compound & case & theory & shortest Pt-Cl distance (center to ligand) [Å] & longest Pt-Cl distance (center to ligand) [Å] & smallest Cl-Pt-Cl angle [degrees] & largest Cl-Pt-Cl angle [degrees] \\
\hline
gaseous PtCl3 & name: platinum trichloride & ωB97X-D3(BJ) & 2.193 & 2.208 & 94 & 171 \\